Computed values

Compound  System  Method  Distance from the Mn atom to its nearest neighbour, Sb (charge 0) [Å]  Displacement of the Mn atom from the lattice site (charge 0) [Å]  Distance from the Mn atom to its nearest neighbour, Sb (charge -1) [Å]  Displacement of the Mn atom from the lattice site (charge -1) [Å]
zinc-blende AlSb  Mn_Al  DD-RSH-CAM  2.73  0.05  2.73  0.05